Calculated properties

α-quartz SiO2(0001) with 9.7 geminal silanols per nm², etch step (*O)2Si(OH)2 + H3PO4(g) → (*O)Si(OH)2(OPO(OH)2) + *OH (H3PO4 breaking the Si-O back bond), 1.44 nm² cell | r2SCAN+rVV10 | Si-O distance at the transition state (a bond that the reaction forms) 1.72 Å | O-H distance at the transition state (a bond that the reaction forms) 0.98 Å | O-H distance at the transition state (a bond that the reaction breaks) 1.91 Å | Si-O distance at the transition state (a bond that the reaction breaks) 2.53 Å
Si(111) terminated with one H per outermost Si atom, etch step (*Si)SiH2(OH) → *Si(OH) + SiH2(g) (SiH2 leaving), 1.15 nm² slab cell | r2SCAN+rVV10 (remark: the saddle covers only part of the step) | Si-O distance at the transition state (a bond that the reaction forms) 1.83 Å | Si-O distance at the transition state (a bond that the reaction breaks) 1.83 Å | Si-Si distance at the transition state (a bond that the reaction breaks) 2.55 Å | lower bound on the transition state's imaginary frequency 47 cm-1